Calculated properties

amorphous Si3N4 with 4.3 NH2 and 4.3 NH per nm², reaction N-H* + Mo(MeCp)(CO)2(NO) → N-Mo(CO)2(NO)* + MeCpH (Mo(MeCp)(CO)2(NO) = dicarbonyl(methylcyclopentadienyl)(nitrosyl)molybdenum) at a full inhibitor layer of acetic acid (bound by AcOH + NH2* → C2H3O2* + NH3; 4.3 per nm²), less one molecule per cell,, 1.16 nm² cell, gas at 10 Pa by transition-state theory on optB88-vdW//r2SCAN+rVV10 (remark: not checked against measurements; its edge-sharing tetrahedra may be unusually reactive; one patch of a glass that a learned potential made; the slab has a lower form; with estimated vibrations) => log10(k/s⁻¹) from the adsorbed state at 250 °C -8.8